Computed values

Calculations on 10^20.46 cm⁻³ Nb-doped MoTe2 from growth at 800 °C and anion share 0.6 with r2SCAN (remark: an upper limit) yield a base-10 logarithm of the compensating charge per cubic centimeter of 12.
With r²SCAN, we obtain for La1 Ni1 P1 (I41md, #109) a density of 6.63 g cm⁻³, an E_hull (compound itself excluded from the hull) of 11 meV/atom, a cohesive energy of 5.26 eV per atom and a density of states at the Fermi level of 0.48 per eV per atom.
With r²SCAN, we obtain for Mg1 Mo1 O3 (P-1, #2) a bulk modulus B0 of 176 GPa.
Calculations on B(C(F)(C(F)(F)F)C(F)(F)F)(C(F)(F)C(F)(F)F)Cl, 100 °C with B3LYP-D3(BJ) yield an ETS on oxide of 0.02 eV and a reaction energy E_rxn on the oxide substrate of -0.84 eV.